First-principles data

At the r2SCAN+rVV10 level, a free-standing (101) film of 5 cation layers cut from polar orthorhombic (Pca21) ZrO2 (polar axis c, bare, faces named by its polarization as cut) (remark: not checked against measurements; the film left that phase as it relaxed, and what it became depends on the search) shows a surface excess energy per unit area relative to the parent crystal, averaged over both sides of 1.961 J/m2, an energy above the bulk monoclinic (P21/c) polymorph of 942.5 meV per cation and a vacuum-level shift on going from the negatively to the positively polarised face of 0.00 eV.
According to HSE06, Mg_Y in YAl3N4 (Cm, No. 8) (an ordered alloy, with the pure elements as reservoirs) (remark: a hybrid suits this metal reservoir poorly; not checked against measurements) has a formation energy ΔEf with the Fermi level at the center of the bandgap of 1.04 eV, an equilibrium charge state for a mid-gap Fermi level of -1 e, a charge-state +1 formation energy (EF at the VB maximum) of 1.20 eV, a charge-state 0 formation energy (EF at the VB maximum) of 1.94 eV and a charge-state -1 formation energy (EF at the VB maximum) of 2.91 eV.
According to r2SCAN+rVV10, Me2AlCl on Ge(111) whose top Ge atoms each carry one Cl (coverage 0.80 per nm², intact) has a shortest nonbonded Al···Cl distance between adsorbate Al and surface Cl of 3.40 Å.
According to HISS, an O vacancy near the interface of La-doped HfO2/SiO2 on Si(001) (0.2 Å into the amorphous HfO2 from interface 2, the first interface of SiO2 with HfO2) (remark: one site in one model; a metastable level in HSE06; the same calculation in HSE06 missed its lab check) has a +1/0 trap level above the silicon valence band edge of 1.11 eV.
According to r2SCAN+rVV10, orthorhombic antipolar HfO2 (space group No. 61, Pbca) containing scandium on 3.12% and niobium on 3.12% of its cation sites (stress-free, one quasi-random Hf30ScNbO64 cell) has an ECN(Sc) of 6.8, a mean bond length of scandium atoms of 2.165 Å, an ECN(Hf) of 6.8, a mean bond length of hafnium atoms of 2.133 Å, an ECN(Nb) of 6.7 and a mean bond length of niobium atoms of 2.050 Å.
According to ωB97X-D3(BJ), gaseous OsI3⁺ (triplet, cation of: osmium triiodide) has an Os(center)–I(ligand) distance of 2.417 Å and an angle I-Os-I of 120 °.
At the HSE06 on r2SCAN geometries level, an O atom (bonded to 2 Ga and 2 Zn; 3.54 Å from the defect) at an O vacancy holding one H (charge -1; as H on metal; the missing O was bonded to 1 In, 1 Ga and 1 Zn; nearest metals Zn at 1.6 Å, In at 2.0 Å, Ga at 2.5 Å, Zn at 3.1 Å and Zn at 3.5 Å) in amorphous phase of InGaZnO4 (270 K/ps quench) (remark: such values missed their lab check; a learned potential made the glass; it may ionize in a larger cell; metals trap two of the electrons, and in HSE06 such forms are almost never as stable as charge +1; includes a lasting rearrangement of the glass) shows a ¹⁷O quadrupolar coupling constant C_Q of -2.54 MHz.
At the r2SCAN on HSE06 geometries level, Y on Si's site in 4H-SiC (P63mc) (4H polytype, charge 0, spin 1/2, on the quasi-cubic site of Si, about Cs symmetry, nucleus: C with 3 Si at 1.81 to 1.83 Å and 1 Y at 2.20 Å, 3.77 Å from the atom with the most spin, mean of 2 alike) (remark: in a test radical the isotropic part was over 25% off the all-electron value) shows a ¹³C isotropic hyperfine parameter a_iso of 5.41 MHz and a dipolar ¹³C hyperfine coupling constant T (A∥ = a_iso + 2T) of 4.83 MHz.